Relaxed structures from a DFT study of a 4-layer stack of GaSe in AbbA BccB CaaC AccA stacking; sites lettered from the bottom, anions in capitals

They can include metastable forms, forms that only their symmetry keeps from distorting, and reference structures, such as a clean host or a free molecule. Many lattices were held, and may come from another functional.

A free-standing sheet (8 Ga and 8 Se atoms), relaxed in r2SCAN+rVV10:
16
Lattice="3.2484 -1.8754 0 3.2484 1.8754 0 0 0 43" pbc="T T F"
Se 0 0 7.018
Ga 2.166 0 8.181
Ga 2.166 0 10.614
Se 0 0 11.777
Se 2.166 0 15.086
Ga 4.331 0 16.248
Ga 4.331 0 18.68
Se 2.166 0 19.843
Se 4.331 0 23.145
Ga 0 0 24.307
Ga 0 0 26.74
Se 4.331 0 27.903
Se 0 0 31.236
Ga 4.331 0 32.399
Ga 4.331 0 34.831
Se 0 0 35.994

A free-standing sheet (8 Ga and 8 Se atoms), relaxed in rev-vdW-DF2:
16
Lattice="3.2759 -1.8914 0 3.2759 1.8914 0 0 0 43" pbc="T T F"
Se 0 0 7.033
Ga 2.184 0 8.215
Ga 2.184 0 10.667
Se 0 0 11.851
Se 2.184 0 15.065
Ga 4.368 0 16.249
Ga 4.368 0 18.7
Se 2.184 0 19.885
Se 4.368 0 23.095
Ga 0 0 24.279
Ga 0 0 26.73
Se 4.368 0 27.915
Se 0 0 31.169
Ga 4.368 0 32.354
Ga 4.368 0 34.805
Se 0 0 35.988

A free-standing sheet (8 Ga and 8 Se atoms), relaxed in optB86b-vdW:
16
Lattice="3.2677 -1.8866 0 3.2677 1.8866 0 0 0 43" pbc="T T F"
Se 0 0 7.038
Ga 2.178 0 8.223
Ga 2.178 0 10.67
Se 0 0 11.857
Se 2.178 0 15.069
Ga 4.357 0 16.255
Ga 4.357 0 18.702
Se 2.178 0 19.889
Se 4.357 0 23.096
Ga 0 0 24.282
Ga 0 0 26.729
Se 4.357 0 27.915
Se 0 0 31.159
Ga 4.357 0 32.346
Ga 4.357 0 34.792
Se 0 0 35.978

A free-standing sheet (8 Ga and 8 Se atoms), relaxed in LDA:
16
Lattice="3.2099 -1.8532 0 3.2099 1.8532 0 0 0 43" pbc="T T F"
Se 0 0 7.357
Ga 2.14 0 8.524
Ga 2.14 0 10.929
Se 0 0 12.099
Se 2.14 0 15.196
Ga 4.28 0 16.365
Ga 4.28 0 18.77
Se 2.14 0 19.94
Se 4.28 0 23.036
Ga 0 0 24.205
Ga 0 0 26.61
Se 4.28 0 27.781
Se 0 0 30.925
Ga 4.28 0 32.095
Ga 4.28 0 34.5
Se 0 0 35.667
